Calculated properties

Y3InGa3AlN8 (space group Pm, #6) by GGA-PBEsol → computed lowest direct bandgap 1.522 eV
ordered MgS0.5Se0.5 (space group P3m1, #156) by HSE → computed band gap E_g 3.89 eV